Compound & Space group & Method & Mean atomic volume [Å³/atom] \\
\hline
VPbAg$_{2}$O$_{4}$ & No. 187 & PET-OMat-S (machine-learned potential) & 17 \\